Calculated properties

[rev-vdW-DF2] Al(CH3)Cl adsorbed on Al-terminated RuAl(100): shortest Al–Ru bond length between adsorbate and surface = 2.43 Å, shortest bond from adsorbate Al to surface Al = 2.81 Å, shortest Cl–Al bond length between adsorbate and surface = 2.45 Å, Al–C bond distance in the adsorbate = 1.97 Å, C–H bond distance in the adsorbate = 1.10 Å, Al–Cl bond distance in the adsorbate = 2.31 Å
[r²SCAN] amorphous multicomponent oxide with In, Ga and Zn cations in a mole ratio of 1:3:2, O atom (bonded to 1 In and 3 Zn; 3.24 Å from the defect) at interstitial H (charge -1; as a hydroxyl; nearest metals Ga at 2.4 Å, Zn at 2.6 Å, In at 3.0 Å, Ga at 3.1 Å and Zn at 3.3 Å) (remark: such values missed their lab check; a learned potential made the glass; metals trap two of the electrons, and in HSE06 such forms are almost never as stable as charge +1; includes a lasting rearrangement of the glass): nuclear quadrupole coupling constant C_Q of ¹⁷O = -3.15 MHz, quadrupolar asymmetry = 0.80